According to DFT (r2SCAN), Rb<sub>2</sub>HgPdF<sub>6</sub> (No. 225) has a net magnetization of 0.00 Bohr magnetons per atom.